Simulation summary

Calculations on hexagonal Ca₃Zr₂Bi₃ (P6₃/mcm, No. 193) with r2SCAN+rVV10 yield a volume of 27.8 Å³ per atom.